Simulation summary

GGA-PBEsol gives Ca2TiTaO6 in I4/m a length of lattice vector a of 5.443 Å, a c-axis lattice parameter of 7.905 Å, a density of 5.742 g/cm3 and an average nearest-neighbor distance of 2.068 Å.
LAK gives Ta2Si3C5 in R3m a calculated energy band gap of 0.00 eV.